formula & case & method & remark & result \\
\hline
Si(100)-(2×1) with one H on each dimer atom and adsorbed MoCl$_5$ & not dissociated, surface concentration 0.85E14 cm-2 & r2SCAN+rVV10 & the gap nearly closes, so it's sensitive to the cell and method & q$_{ads}$ (Bader, net) -0.23 e; vacuum-level change caused by the adsorbate 0.35 eV; adsorbate magnetic moment, Hirshfeld spin analysis, magnitude 1.03 μ_B \\
Hf(NMe2)4 adsorbed on bare Ta(110) & coverage 0.81 per nm², intact & r2SCAN+rVV10 & - & q$_{ads}$ (Bader, net) -0.63 e; work function shift upon adsorption -1.82 eV \\
H2S adsorbed on a free monolayer of WSe2 & coverage 0.66 per nm², intact & r2SCAN+rVV10 & - & q$_{ads}$ (Bader, net) -0.01 e; vacuum-level change caused by the adsorbate -0.04 eV \\
H2S adsorbed on bare Ru(10-10) & coverage 1.09 per nm², intact & r2SCAN+rVV10 & at best metastable, as a reacted form is lower in r2SCAN+rVV10 & q$_{ads}$ (Bader, net) -0.02 e; work function shift upon adsorption -0.75 eV \\